DFT results

Within DFT (PBEsol), MgZn$_3$SSe$_3$ (Cm, #8) is found to have a volume of 22 Å³/atom.